Compound, Space group, Case, measured, Method, Result
Nb3Al5, P4/mmm, "Ge substituting for Al (next to 6 Al and 6 Nb), 1 in 20", -, r²SCAN, lattice constant a 3.960 Å; lattice constant c 8.277 Å; mean distance from the doped site to its 12 nearest neighbours 2.849 Å; change in volume per atom -0.157 %
Y2ScInN4, Pmm2, "point defect As_N (next to 3 In, 2 Sc and 1 Y), 1/16 substitution", -, r²SCAN, lattice constant a 4.837 Å; lattice constant b 4.861 Å; lattice constant c 9.550 Å; mean distance from the doped site to its 6 nearest neighbours 2.582 Å; change in volume per atom 4.612 %
WVS4, P-6m2, "point defect Ta_V, 1/4 substitution", -, rev-vdW-DF2, lattice constant a 3.187 Å; lattice constant c 12.15 Å; mean distance from the doped site to its 6 nearest neighbours 2.431 Å; change in volume per atom 1.838 %
Ge4SeTe3, Cm, "Br substituting for Se, 1 in 4", -, r²SCAN, lattice constant a 7.782 Å; lattice constant b 4.141 Å; lattice constant c 13.92 Å; mean distance from the doped site to its 6 nearest neighbours 3.110 Å; change in volume per atom 0.956 %
Sc5InN6, Pmmm, "C substituting for N (site 2 of 4), 1 in 12", -, r²SCAN, lattice constant a 3.219 Å; lattice constant b 4.522 Å; lattice constant c 9.653 Å; mean distance from the doped site to its 6 nearest neighbours 2.282 Å; change in volume per atom 0.990 %
YScIrNi, F-43m, -, -, r²SCAN, lattice constant a 6.592 Å
MoRh4Pt4, I4/mmm, -, -, r²SCAN, lattice constant a 8.194 Å; lattice constant c 3.894 Å
Pd8Ga2Ge, Immm, -, -, r²SCAN, lattice constant a 4.094 Å; lattice constant b 7.044 Å; lattice constant c 11.46 Å
ordered AlAs0.25Sb0.75, I-42m, -, -, r²SCAN, lattice constant a 6.057 Å; lattice constant c 24.15 Å
B2 VRu, Pm-3m, "Y substituting for V, 1 in 16", -, r²SCAN, lattice constant a 3.015 Å; mean distance from the doped site to its 8 nearest neighbours 2.765 Å; change in volume per atom 2.890 %
YGa3Al2N6, P2, -, -, r²SCAN, lattice constant a 4.562 Å; lattice constant b 4.602 Å; lattice constant c 7.261 Å; density 5.003 g/cm³; mean distance to the nearest neighbour 1.950 Å; mean distance from Y to its 4 nearest neighbours 2.189 Å
CsAg3F6, P1, -, -, r²SCAN, lattice constant a 6.076 Å; lattice constant b 6.092 Å; lattice constant c 6.161 Å
V5Si3, P63/mcm, -, "a = 7.135, c = 4.842 Å (D8_8)", r²SCAN, lattice constant a 7.105 Å; lattice constant c 4.801 Å
CuAsSe2, Pnma, -, -, r²SCAN+D3(BJ), lattice constant a 6.174 Å; lattice constant b 3.810 Å; lattice constant c 14.73 Å
Nb4Mn3Fe, Pmmm, -, -, r²SCAN, lattice constant a 3.056 Å; lattice constant b 4.331 Å; lattice constant c 8.629 Å
Ti3NbC2N2, Pm, "point defect W_Nb (next to 4 C and 2 N), 1/4 substitution", -, r²SCAN, lattice constant a 6.113 Å; lattice constant b 4.311 Å; lattice constant c 6.836 Å; mean distance from the doped site to its 6 nearest neighbours 2.150 Å; change in volume per atom -0.601 %